- Ru(0001) (clean) vs. a-TiO2 (4.1 OH nm⁻²), initial uptake of bis(ethylcyclopentadienyl)ruthenium after the inhibitor (dimethylamino)trimethylsilane (100 Pa; a layer with a one-molecule gap in each cell wherever it stays), precursor at 10 Pa: transition-state theory on optB88-vdW//r²SCAN+rVV10 (no better than guessing on published processes) (remark: r2SCAN+rVV10 missed its lab check on sticking probabilities; first steps on ideal surfaces, not a film's selectivity; one patch of a glass that a learned potential made; this approach missed its lab check on selectivity; uptake on Ru(0001) may be too high; uptake on TiO2 may be too low) log10[uptake rate on Ru(0001) / uptake rate on TiO2] at 150 °C 15.5, log10[uptake rate on Ru(0001) / uptake rate on TiO2] at 250 °C 13.5, log10[uptake rate on Ru(0001) / uptake rate on TiO2] at 350 °C 12.2